DFT results

Sc2CrMoN5 [P3m1] by r2SCAN meta-GGA => crystal density 5.62 g/cm³, formation energy ΔEcp relative to the most competing phases 72 meV atom⁻¹, atomization energy per atom 5.82 eV atom⁻¹, density of states at the Fermi level 0.06 per eV per atom
Cu2MnTiO6 [P2/m] by r2SCAN+U => crystal density 5.32 g/cm³, formation energy ΔEcp relative to the most competing phases 33 meV atom⁻¹
CoGaTaS₅ [P3m1] by r2SCAN+rVV10 => crystal density 5.30 g/cm³, formation energy ΔEcp relative to the most competing phases 64 meV atom⁻¹, atomization energy per atom 4.79 eV atom⁻¹, density of states at the Fermi level 0.29 per eV per atom
Cu₃Ni₂Re₂O₁₂ [Pn3̄] by r2SCAN+U => crystal density 7.22 g/cm³, formation energy ΔEcp relative to the most competing phases 68 meV atom⁻¹
CsBa2Au2Bi [P-3m1] by r2SCAN+rVV10 => crystal density 7.97 g/cm³, formation energy ΔEcp relative to the most competing phases 105 meV atom⁻¹, atomization energy per atom 3.31 eV atom⁻¹, density of states at the Fermi level 0.02 per eV per atom
MnWSiS₆ [Pc] by r2SCAN+rVV10 => crystal density 3.90 g/cm³, formation energy ΔEcp relative to the most competing phases 26 meV atom⁻¹, atomization energy per atom 4.70 eV atom⁻¹
sodium hexafluoroantimonate [R3̄] by r2SCAN+rVV10 => crystal density 3.83 g/cm³, formation energy ΔEcp relative to the most competing phases -185 meV atom⁻¹, atomization energy per atom 3.91 eV atom⁻¹
BiGaTiS₅ [P1̄] by r2SCAN+rVV10 => crystal density 4.57 g/cm³, formation energy ΔEcp relative to the most competing phases 90 meV atom⁻¹, atomization energy per atom 4.11 eV atom⁻¹
ferric titanate [Cmc2₁] by r2SCAN+U => crystal density 3.05 g/cm³, formation energy ΔEcp relative to the most competing phases 174 meV atom⁻¹; vs measured: Fe2TiO5 (pseudobrookite, Cmcm): density 4.4 g/cm³
Hf₄Nb₂Mn₇ [R3̄m] by r2SCAN meta-GGA => crystal density 9.97 g/cm³, formation energy ΔEcp relative to the most competing phases 34 meV atom⁻¹, atomization energy per atom 4.81 eV atom⁻¹, density of states at the Fermi level 0.65 per eV per atom
K₂VMnH₆ [Fm3̄m] by r2SCAN+rVV10 => crystal density 2.65 g/cm³, formation energy ΔEcp relative to the most competing phases 32 meV atom⁻¹, atomization energy per atom 2.66 eV atom⁻¹
NiZn2Al [Pm] by r2SCAN meta-GGA => crystal density 6.87 g/cm³, formation energy ΔEcp relative to the most competing phases 44 meV atom⁻¹, atomization energy per atom 3.11 eV atom⁻¹, density of states at the Fermi level 0.31 per eV per atom
beryllium phosphide [I4₁/amd] by r2SCAN meta-GGA => crystal density 2.24 g/cm³, atomization energy per atom 3.96 eV atom⁻¹; vs measured: Be3P2 (α, Ia-3): density 2.25 g/cm³
chromium thiophosphate [C2/m] by r2SCAN+rVV10 => crystal density 2.89 g/cm³, formation energy ΔEcp relative to the most competing phases -61 meV atom⁻¹, atomization energy per atom 3.89 eV atom⁻¹; vs measured: CrPS4 (C2): density 2.88 g/cm³ (directly measured density)
AlSi₆ [I4₁/amd] by r2SCAN meta-GGA => crystal density 2.21 g/cm³, formation energy ΔEcp relative to the most competing phases 108 meV atom⁻¹, atomization energy per atom 4.41 eV atom⁻¹, density of states at the Fermi level 0.13 per eV per atom
Zn₄O₂NF [I4̄] by r2SCAN meta-GGA => crystal density 5.46 g/cm³, formation energy ΔEcp relative to the most competing phases 32 meV atom⁻¹, atomization energy per atom 3.45 eV atom⁻¹
Si₃B₄ [C2/m] by r2SCAN meta-GGA => crystal density 2.40 g/cm³, formation energy ΔEcp relative to the most competing phases 53 meV atom⁻¹, atomization energy per atom 5.52 eV atom⁻¹
GeWTe₃ [P1̄] by r2SCAN+rVV10 => crystal density 7.66 g/cm³, formation energy ΔEcp relative to the most competing phases 10 meV atom⁻¹, atomization energy per atom 4.08 eV atom⁻¹, density of states at the Fermi level 0.07 per eV per atom
Ba₄Mo₂TcO₁₂ [R3̄m] by r2SCAN+U => crystal density 6.25 g/cm³, formation energy ΔEcp relative to the most competing phases 47 meV atom⁻¹
TaW₂Mn₄B₄ [I4/mmm] by DFT (PBEsol) => crystal density 12.06 g/cm³, formation energy ΔEcp relative to the most competing phases 146 meV atom⁻¹, density of states at the Fermi level 0.85 per eV per atom
SrSn₂Se₅ [Pna2₁] by r2SCAN+rVV10 => crystal density 5.33 g/cm³, formation energy ΔEcp relative to the most competing phases 33 meV atom⁻¹, atomization energy per atom 3.69 eV atom⁻¹
Na₃GaAs₂ [Ibam] by r2SCAN meta-GGA => crystal density 3.27 g/cm³, formation energy ΔEcp relative to the most competing phases 0 meV atom⁻¹, atomization energy per atom 2.53 eV atom⁻¹
Ta₃Pt₄C [Ama2] by r2SCAN meta-GGA => crystal density 18.54 g/cm³, formation energy ΔEcp relative to the most competing phases 79 meV atom⁻¹, atomization energy per atom 7.48 eV atom⁻¹, density of states at the Fermi level 0.36 per eV per atom
BaSrIn₂Se₅ [Pca2₁] by r2SCAN meta-GGA => crystal density 5.06 g/cm³, formation energy ΔEcp relative to the most competing phases 38 meV atom⁻¹, atomization energy per atom 3.84 eV atom⁻¹